With r2SCAN+rVV10, we obtain for a short-circuited metal-insulator-metal stack (metal: Rh(111), insulator: wurtzite AlN(0001)) (8 cation planes thick, fcc Rh strained to fit the film, abrupt single-domain model, at the interface that the polarization points toward) (remark: not checked against measurements) a vertical distance between the outermost film cations and the electrode's surface plane of 2.37 Å, a first-layer buckling of the electrode of 0.09 Å, an area-normalized Bader charge of the adjacent half-electrode of -6.13 e/nm², an avg. Bader charge, outermost film N of -2.36 e and a maximum vertical offset Δz of the film's N from its outermost cations (positive toward the electrode) of -0.61 Å.
Calculations on a zero-bias MIM junction of FE Hf0.5Zr0.5O2(001) (Pca2_1) with Pt(111) on both sides (8 cation planes thick, ordered alloy, fcc Pt strained to fit the film, abrupt single-domain model, polarization counted from cubic fluorite, at the interface that the polarization points away from) with r2SCAN+rVV10 (remark: not checked against measurements; the electrode is strained by up to 5.7%; an electrode reconstructed) yield a vertical distance between the outermost film cations and the electrode's surface plane of 3.13 Å, a first-layer buckling of the electrode of 0.08 Å, an area-normalized Bader charge of the adjacent half-electrode of 0.96 e/nm², an avg. Bader charge, outermost film O of -1.11 e and a maximum vertical offset Δz of the film's O from its outermost cations (positive toward the electrode) of 1.18 Å.
With r2SCAN+rVV10, we obtain for the Ir(111)/Pca2_1-Hf0.5Zr0.5O2(111)/Ir(111) junction in short circuit (4 cation planes thick, ordered alloy, fcc Ir strained to fit the film, abrupt single-domain model, polarization counted from cubic fluorite, at the interface that the polarization points away from) (remark: not checked against measurements) a vertical distance between the outermost film cations and the electrode's surface plane of 2.95 Å, a first-layer buckling of the electrode of 0.16 Å, an area-normalized Bader charge of the adjacent half-electrode of 0.75 e/nm², an avg. Bader charge, outermost film O of -1.21 e and a maximum vertical offset Δz of the film's O from its outermost cations (positive toward the electrode) of 1.02 Å.
Calculations on a ferroelectric o-phase (Pca21) Hf0.5Zr0.5O2 (001) layer between two grounded Ti-terminated TiN (111) contacts (8 cation planes thick, ordered alloy, rock-salt TiN strained to fit the film, abrupt single-domain model, polarization counted from cubic fluorite, with 1/2 O added for each outermost cation at its top interface, polarized away from the top interface, at the interface that the polarization points away from) with r2SCAN+rVV10 (remark: not checked against measurements; the film became distorted at an interface) yield a vertical distance between the outermost film cations and the electrode's surface plane of 2.82 Å, a first-layer buckling of the electrode of 0.12 Å, an area-normalized Bader charge of the adjacent half-electrode of 8.99 e/nm², an avg. Bader charge, outermost film O of -1.41 e and a maximum vertical offset Δz of the film's O from its outermost cations (positive toward the electrode) of 1.66 Å.